Simulation summary

According to rev-vdW-DF2, Ni on Mo's site in free-standing monolayer 2H-MoTe2 (remark: such values missed their lab check) has a (0/-) acceptor level above the valence band of 0.79 eV, a (0/-) acceptor level below the conduction band of 0.32 eV, an ε(0/-1) vs. vacuum of -4.29 eV, a (-/2-) double acceptor level above the valence band of 1.37 eV, a (-/2-) double acceptor level below the conduction band of -0.26 eV and an ε(-1/-2) vs. vacuum of -3.71 eV.